First-principles data

C$_{2}$H$_{2}$N$_{6}$O$_{4}$ [#14], at 4 GPa; HSE06+D3(BJ) (remark: doubtful); directionally averaged hole effective mass (harmonic mean) 4.916 m_e
InAu3O6 [P-1]; DFT-r2SCAN (remark: doubtful: two programs disagree under PBEsol); directionally averaged hole effective mass (harmonic mean) 1.772 m_e
AgHg$_{2}$AlSe$_{4}$ [#121]; DFT-r2SCAN (remark: doubtful); directionally averaged hole effective mass (harmonic mean) 0.222 m_e
Sr$_{3}$Bi$_{2}$Se$_{6}$ [#166], +2.4% uniaxial strain along [1-100]; rev-vdW-DF2; directionally averaged hole effective mass (harmonic mean) 0.570 m_e; strain energy 2.976 meV per atom; applied uniaxial stress (σ > 0 for tension) 1.370 GPa
Y$_{3}$ScO$_{6}$ [#146], +0.8% uniaxial strain along [0001]; DFT-r2SCAN (remark: doubtful); directionally averaged hole effective mass (harmonic mean) 2.525 m_e
Cs2Na3Br5 [C2/m]; SCAN (remark: doubtful); directionally averaged hole effective mass (harmonic mean) 1.572 m_e
ordered Sr$_{2}$Sn$_{0.5}$Ge$_{0.5}$O$_{4}$ [#65]; DFT-PBEsol (remark: doubtful); directionally averaged hole effective mass (harmonic mean) 1.393 m_e
Li$_{2}$HgGeS$_{2}$Se$_{2}$ [#42]; DFT (LDA) (remark: doubtful); directionally averaged hole effective mass (harmonic mean) 1.034 m_e
COTe [#160]; vdW-DF-cx; directionally averaged hole effective mass (harmonic mean) 1.549 m_e
orpiment (arsenic trisulfide) [#14], -3.6% uniaxial strain along [001], other dimensions held; r²SCAN+D3(BJ); directionally averaged hole effective mass (harmonic mean) 1.163 m_e; strain energy 10.48 meV per atom; applied uniaxial stress (σ > 0 for tension) -3.969 GPa
YbOCl [R-3m]; LAK (remark: 4f levels left out); directionally averaged hole effective mass (harmonic mean) 2.283 m_e
KAg$_{2}$PO$_{4}$ [#121]; LAK; directionally averaged hole effective mass (harmonic mean) 1.153 m_e
Mg$_{5}$HgS$_{4}$Se$_{2}$ [#156]; DFT-PBEsol; directionally averaged hole effective mass (harmonic mean) 0.444 m_e; median photon energy of the optical transitions 5.956 eV
C18H4F4N4S4 [P-1], at 1 GPa; r²SCAN+rVV10; directionally averaged hole effective mass (harmonic mean) 1.457 m_e
La$_{2}$YBiO$_{4}$Te$_{2}$ [#38], -3% uniaxial strain along [010], other dimensions held; DFT-r2SCAN; directionally averaged hole effective mass (harmonic mean) 0.610 m_e; strain energy 10.32 meV per atom; applied uniaxial stress (σ > 0 for tension) -5.172 GPa
K2TiBr4I2 [C2/m]; MVS (remark: doubtful); directionally averaged hole effective mass (harmonic mean) 1.764 m_e